formula; symmetry; theory; result
CaAu₄Sn; F4̄3m; DFT (r2SCAN); volume 20.6 Å^3/atom
ZnSi23; Pm-3n; DFT (r2SCAN); bulk elastic modulus 82 GPa
Mn₃Pd₁₂Ag; P4/mmm; DFT (r2SCAN); "elastic constant C11 200 GPa; elastic constant C12 143 GPa; elastic constant C13 141 GPa; elastic constant C33 202 GPa; elastic constant C44 77.6 GPa; elastic constant C66 80.5 GPa"
Sc2Rh2O7; Fd-3m; DFT (r2SCAN); "Rh–O nearest-neighbor distance 1.96 Å; Sc–O nearest-neighbor distance 2.12 Å"
Mo2Rh2Pt; C2/c; DFT (r2SCAN); formation energy from the elements -0.21 eV per atom
V₅Ga₄; I4/mmm; DFT (r2SCAN); "principal EFG component Vzz at the Ga site -6.72 ×10²¹ V/m²; (Vxx − Vyy)/Vzz at the Ga site 0.58; absolute value of the nuclear quadrupole coupling constant of gallium 27.8 MHz; highest NQR transition frequency for Ga 14.7 MHz"
Hf₄NiCuAs₂; Pm; DFT (r2SCAN); "ρλ along the worst axis 45.9 ×10⁻¹⁶ Ω m²; current spin polarization 13 %"
FrNdCdSe₃; Cmcm; r2SCAN+rVV10; "Cd–Se nearest-neighbor distance 2.61 Å; Nd–Se nearest-neighbor distance 2.98 Å; Fr–Se nearest-neighbor distance 3.67 Å"
Ag₂SnSbS₄; Pmn2₁; r2SCAN+rVV10; "Bader partial charge averaged over Ag sites 0.49 e; Bader partial charge averaged over Sn sites 1.23 e; Bader partial charge averaged over Sb sites 1.23 e; Bader partial charge averaged over S sites -0.86 e"
Ca₂InGaSe₅; Cmc2₁; r2SCAN+rVV10; volume 24.4 Å^3/atom
TlPu₃O₉; P1̄; r2SCAN+U; net spin moment 0.54 μ_B/atom
NiCrF₆; R3̄; r2SCAN+U; bulk elastic modulus 37 GPa
Sc2Rh3Sn; P-3m1; DFT (r2SCAN); "Bader volume averaged over Sc sites 9.8 Å³; Bader volume averaged over Rh sites 20.4 Å³; Bader volume averaged over Sn sites 17.7 Å³"
La₂IrAuZn₄; Amm2; DFT (r2SCAN); "volume-specific absorption cross-section σ_abs/V of a small sphere in H₂O (400–700 nm) 16 μm²/μm³; volume-specific absorption cross-section σ_abs/V of a small sphere in H₂O (700–1350 nm) 5.5 μm²/μm³"
KAg₂Cd₂F₇; Imm2; DFT (r2SCAN); "electron density-of-states effective mass 0.60 m0; Nc at 300 K 1.2e+19 cm⁻³; CB1–CB2 separation 2.37 eV; mh 2.3 m0; mh* (DOS) 6.3 m0; hole effective density of states (Nv) at 300 K 4e+20 cm⁻³"
CrFeAl₂; Fm3̄m; DFT (r2SCAN); "Drude plasma energy ħΩ_p 4.59 eV; √⟨v_F²⟩ 4.87 ×10⁵ m/s; resistivity–mean free path product (ρλ) 12.1 ×10⁻¹⁶ Ω m²; current spin polarization -2 %"